[RPBE] hambergite (Be2(BO3)(OH)): formation energy from the elements = -2.22 eV per atom
[r2SCANh] Ba2NiWO6 in #225: formation energy from the elements = -2.68 eV per atom
[optB86b-vdW] EuB6 in #221: formation energy from the elements = -0.50 eV per atom
[PET-MAD (a learned potential that was trained on r2SCAN), at its own relaxed structure and not DFT's] zincblende AlP in #216: formation energy from the elements = -0.74 eV per atom; vs lab value: formation enthalpy = -164.4 kJ/mol, or -0.8519 eV/atom (zincblende, 298.15 K)
[HSE06] Ca2AlTaO6 in #14: formation energy from the elements = -3.17 eV per atom
[BLYP] Nd3Te4 in I-43d: formation energy from the elements = -1.39 eV per atom
[vdW-DF-cx] RbBiGeS4 in #14: formation energy from the elements = -0.70 eV per atom
[SCAN] cementite-type Pd3Si: formation energy from the elements = -0.67 eV per atom; vs lab value: formation enthalpy = -252.3 kJ/mol, or -0.65373 eV/atom
[BLYP] TiP-type MoC: formation energy from the elements = 0.17 eV per atom; vs lab value: MoC (phase not stated): formation enthalpy = -28.5 kJ/mol (298.15 K)
[r2SCAN0] KSi2P3 in #15: formation energy from the elements = -0.46 eV per atom
[BLYP] MoI2 in #64 (remark: it relaxed far from the starting structure): formation energy from the elements = -0.39 eV per atom; vs lab value: formation enthalpy = -105 kJ/mol
[r2SCAN] K2Zn(CN)4 in Fd-3m: formation energy from the elements = -0.20 eV per atom; vs lab value: formation enthalpy = -100 kJ/mol (298 K)